Simulation summary

r²SCAN+U predicts that CsTiVF6 (Imma) has a magnetisation μ0M of 0.31 T.
DFT-r2SCAN gives NpOSe (#129) a magnetisation μ0M of 0.66 T and a spin polarization at EF of 92 %.
DFT-r2SCAN predicts that Y₁₆Mg₃Ir₄Al (#160) has a magnetisation μ0M of 0.035 T and a spin polarization at EF of 4 %.
r²SCAN+U predicts that LiMgVF6 (P42nm) has a magnetisation μ0M of 0.24 T.